We ran r2SCAN on monoclinic Be3 Mg1 O4 in Cm and found that its mean Be–neighbor distance (4 nearest neighbors) is 1.698 Å and its mean Mg–neighbor distance (4 nearest neighbors) is 1.871 Å.
We ran HSE06 on orthorhombic Be2 Hg1 S2 Se2 Zn1 in Cmm2 and found that its mean Be–neighbor distance (4 nearest neighbors) is 2.217 Å.